Calculated properties

hexagonal Mn2Co3Ge (space group P63/mmc)
functional: r²SCAN
remark: doubtful: it includes the strain energy of another functional's geometry
heat of formation: -0.16 eV/atom

orthorhombic YLuAu6 (space group Pmm2)
functional: GGA-PBEsol
average volume per atom: 18.8 Å³ per atom

Sn2SeTe, sheet, +2% biaxial strain in its plane
functional: LAK
remark: doubtful: it relaxed to a cell whose proportions differ from the given one's by over 8%
electron affinity χ: 3.17 eV

tetragonal Nb2Co2SiGe (space group P-4m2)
functional: GGA-PBEsol
elastic stiffness coefficient c33: 351.8 GPa
elastic stiffness coefficient c44: 109.6 GPa
Poisson's ratio (Voigt–Reuss–Hill average): 0.271
polycrystalline longitudinal sound velocity: 6.786 km s⁻¹
polycrystalline shear wave velocity: 3.802 km s⁻¹
elastic Debye temperature θ_D: 514.5 K

tetragonal Ga5AsSb4 (space group I-4)
functional: GGA-PBEsol
arithmetic mean of the Voigt and Reuss shear moduli: 32.02 GPa
Young's modulus E in the Hill approximation: 80.14 GPa
elastic stiffness coefficient c11: 90.46 GPa
elastic stiffness coefficient c12: 32.22 GPa
elastic stiffness coefficient c13: 38.53 GPa
elastic stiffness coefficient c33: 84.31 GPa

Zr2IrCo (space group R-3m), +1.5% shear strain between [110] and [001]
functional: BEEF-vdW
magnetic moment per atom: 0.00 Bohr magnetons per atom

trigonal CoAu5Ga2Bi2 (space group P3m1)
functional: PET-OMat-S (machine-learned potential)
average volume per atom: 21.9 Å³ per atom

monoclinic Rh4CoNiAl6 (space group C2/m)
functional: r²SCAN
ρ: 7.525 g cm⁻³
mean nearest-neighbour distance: 2.511 angstrom
a-axis length: 8.273 angstrom
unit-cell parameter b: 5.954 angstrom
c-axis length: 6.530 angstrom
angle between the a and c axes of the conventional cell: 108.5 degrees